First-principles data

formula, space group, case, theory, remark, substitution energy [eV]
Ba₂Au, I4₁/amd, "substitutional Zn on the Au site, 1-in-8 replacement", HSE06, -, 1.54
Sc₅Si₂Sb, Fmmm, "substitutional Ta on the Sc site (4-fold site), 1-in-20 replacement", r2SCAN+SOC, doubtful: it includes the strain energy of another functional's geometry, 0.59